Formula  Symmetry  System  Method  Energy of formation [eV]
LiZnN  F-43m  neutral N vacancy, N-rich  DFT-r2SCAN  2.45